With evGW@r2SCAN, we obtain for GaAl4P2As3 (space group Imm2, orthorhombic) a calculated band gap Eg of 2.13 eV. Calculations on Ti3Mo3Si4 (space group Amm2, orthorhombic) with HSE06 (remark: doubtful: it includes the strain energy of another functional's geometry) yield an enthalpy of formation of -0.66 eV atom⁻¹. With PBEsol, we obtain for WTi5 (space group R32, rhombohedral) a volume of 16.4 Å3/atom. Calculations on CsTlIn2I4 (space group P2/m) (+1% uniaxial strain along [010], other dimensions held) with SCAN0 yield a calculated band gap Eg of 3.48 eV. Calculations on Ag4Cu (space group Immm, orthorhombic) with PBEsol yield a calculated band gap Eg of 0.00 eV. With r2SCAN, we obtain for AgBSe2 (space group C2/m, monoclinic) a unit-cell parameter a of 10.81 Å, a length of lattice vector b of 7.743 Å, a cell length c of 4.024 Å, a crystal density of 5.618 g cm⁻³, a mean nearest-neighbor separation of 2.116 Å and a conventional-cell β of 103.8 degrees. Calculations on GeSnSSe (space group Cm, monoclinic) with PBEsol yield an average distance from S to its 3 nearest neighbors of 2.573 Å. With WC, we obtain for Lu2HfN3 (space group P-3m1, trigonal) (cell parameters taken from Y2HfN3) an electronic density of states near the Fermi level (within about 0.2 eV) of 0.178 states/eV per atom.